{"compound": "amorphous SiBCN with 8% H (modelled as Si28B24N54C8H10)", "system": "reaction B-C + CH3OH → B-OCH3 + H-C of one molecule with one B-C bond, lowest found in a search over such bonds", "method": "PBE0-D3(BJ) on r²SCAN+rVV10 geometries", "remark": "barely checked against measurements; the glass is a bond-switching model; this glass's gap and easiest reactions may be those of defects; probably about 0.2 eV too low, to judge by coupled cluster on molecules; the molecule may have easier ways to react", "saddle-point energy (isolated molecule + pristine glass taken as zero) [eV]": 0.75}
{"compound": "alpha-cristobalite SiO2 (101) surface, single silanol coverage 4.9 /nm²", "system": "reaction O-Co(C5H5)* + H2 → O-CoH* + CpH (co-reactant's ligand exchange; following O-H* + CoCp2 → O-Co(C5H5)* + CpH; the grafted Co is bonded to one O and one OH of the surface), surface cell area 1.63 nm²", "method": "HSE06-D3(BJ)//r²SCAN+rVV10", "remark": "r2SCAN+rVV10 missed its lab check on barriers; a spin crossing wasn't calculated; its electronic state is in doubt; the reference surface isn't in its lowest form", "apparent activation energy (TS relative to the separated reactants) [eV]": 0.74}